{"formula": "rhombohedral Tl2O", "sg": "R-3m, #166", "xc": "rVV10", "hole eff. mass (directional harmonic avg.) [mₑ]": 0.152}